DFT results

S-site Se in tetragonal Co₂AgS₄ (space group #141) (sublattice concentration 1/16) was studied in DFT (PBEsol), where its DOS within ~0.4 eV of E_F equals 0.524 states/eV per atom.
Within rVV10, a two-dimensional crystal of triclinic CuAsO₂ (space group #2) (3 ML) is found to have an ionization energy of 4.69 eV.
Within HSE06 hybrid DFT, O substituting for N (site 3 of 3) in Sc3In2AlN6 (space group P-3m1) (1 in 18) (remark: doubtful: it includes the strain energy of another functional's geometry) is found to have a ΔE_sub of -1.53 eV.
orthorhombic In₃As₂P (space group #36) was studied in r2SCAN meta-GGA, where its mean atomic volume equals 27.5 Å³/atom.
monoclinic La₃PtCu (space group #12) was studied in DFT (PBEsol), where its DOS within ~0.2 eV of E_F equals 0.938 states/eV per atom, its modulus of rigidity (Hill average) equals 17.18 GPa, its Young's modulus (Voigt–Reuss–Hill average) equals 45.91 GPa, its Hill-averaged Poisson ratio equals 0.337, its longitudinal sound speed in the polycrystalline material equals 2.881 km s⁻¹ and its transverse wave speed c_T in a polycrystalline solid equals 1.430 km s⁻¹.
tetragonal PtPd₈(001) (space group #139) (slab thickness = 3.9 Å) was studied in DFT (PBEsol), where its γ_surf equals 1.96 J/m².
Si-site Ga (site 2 of 3) in rhombohedral MoNi₂Si₃ (space group #160) (sublattice concentration 1/12) was studied in r2SCAN meta-GGA, where its DOS within ~0.4 eV of E_F equals 0.451 states/eV per atom.
A neutral Ti vacancy (next to 4 Co, 4 Ru, 1 Ta and 5 Ti) in Ti3Ta2Ru4Co (space group P4mm) (40-atom cell, from the pure elements) was studied in r2SCAN+SOC, where its formation enthalpy equals 2.41 eV.